{"formula": "In5P4Sb", "sg": "I-4m2, tetragonal", "xc": "PET-MAD-S 1.6 (machine-learned potential)", "volume [Å³ per atom]": 27}